As3Ga4P (P3m1, No. 156), at 6 GPa / PBE / unit-cell edge length a: 3.904 Å / c: 12.88 Å / ρ_calc: 5.221 g/cm³ / mean NN distance: 2.385 Å / min. Ga–1NN distance: 2.340 Å / longest Ga bond length in the first coordination shell: 2.432 Å
Ag5Cu2In3 (Pm, No. 6), +1.5% biaxial strain in the (001) plane / PBE / cell volume per atom: 19 Å³ per atom
δ-WN (P-6m2), +1% uniaxial strain along [1-100], other dimensions held / PBEsol / density of states N(E) averaged over approximately EF ± 0.2 eV: 0.501 states/eV per atom / avg. Fermi velocity vF: 7.174 10⁵ m/s / strain energy per atom: 2.014 meV/atom / tension-positive uniaxial stress: 6.586 GPa
In2AsP (P-4m2) / LDA / ΔEf: 0.1 eV per atom
As2Se3, sheet, on the lattice of As2S3 / PBE / electron affinity χ: 3.8 eV
MoSi6W2 (C222, No. 21) / HSE06 / calculated smallest valence-to-conduction band gap at the same k-point: 0.981 eV
AgAlSSe (R3m, No. 160) / revPBE+D3(BJ) (remark: doubtful) / elastic modulus C44: 4.86 GPa / Voigt-Reuss-Hill Poisson ratio ν_VRH: 0.436 / polycrystalline longitudinal sound velocity: 3.914 km/s / transverse sound velocity vt of the polycrystalline aggregate: 1.316 km/s / θD from elastic constants: 157.5 K
Cr3Na3O8V (C2/m, No. 12) / PBE+U / net magnetic moment μ: 0.1 μB/atom
SnSi3 (P-4m2) / PBEsol (remark: without LO-TO splitting) / highest Γ-point phonon frequency: 454 cm-1
CdMg2Se3 (P-3m1) / RPBE (remark: without LO-TO splitting) / highest Γ-point phonon frequency: 309 cm-1
GeSi (Pmma, No. 51) / PBEsol / calculated smallest valence-to-conduction band gap at the same k-point: 0.483 eV
GeSiTiZr (Pmm2, No. 25), -1.5% uniaxial strain along [100] / PBEsol / cell volume per atom: 16 Å³ per atom
Nb5P6Ta (P-6, No. 174) / MACE-MPA-0 (machine-learned potential) / wavenumber of the lowest-lying optical phonon at the Brillouin zone centre (negative if imaginary): -76.74 cm-1
C2Ge2Si3Sn (Pmm2, No. 25), +3% biaxial strain in the (001) plane / r2SCAN / unit-cell edge length a: 3.235 Å / lattice parameter b: 8.057 Å / c: 5.279 Å / ρ_calc: 4.493 g/cm³ / mean NN distance: 2.104 Å / min. Ge–1NN distance: 2.391 Å
FeMn2O6Ta (R3, No. 146) / PBE+U / cell volume per atom: 12 Å³ per atom
AsP, sheet, -1.5% biaxial strain in its plane / PBEsol / electron affinity χ: 4.1 eV
BiMo2O6Tl (Pmm2, No. 25), -3% biaxial strain in the (100) plane / rev-vdW-DF2 (remark: doubtful) / strain energy per atom: 28.60 meV/atom
Mo3VSe4Te4 (Cm), +1% uniaxial strain along [100] / rev-vdW-DF2 / cell volume per atom: 23 Å³ per atom
β-tridymite O2Si (P6_3/mmc, No. 194), at 2 GPa / PBE (remark: doubtful) / hole eff. mass (directional harmonic avg.): 1.481 m_0
hexagonal GeO2 / GW (G0W0@PBE) / calculated energy gap: 6.0 eV; vs experiment: band gap = 6.6 eV (hexagonal, quartz type)
LaLu2O6Sc (P3m1, No. 156) / LAK (remark: doubtful: it includes the strain energy of another functional's geometry) / ΔEf: -3.8 eV per atom
Au2In3Pd (R3m, No. 160), at 2 GPa / PBEsol / density of states N(E) averaged over approximately EF ± 0.2 eV: 0.393 states/eV per atom
AlH4Li (I4_1/a, No. 88), -1% uniaxial strain along [001] / PBE / calculated energy gap: 3.9 eV
LiMg2 (P6_3/mmc, No. 194), +2% uniaxial strain along [0001] / PBEsol (remark: doubtful) / density of states N(E) averaged over approximately EF ± 0.2 eV: 0.388 states/eV per atom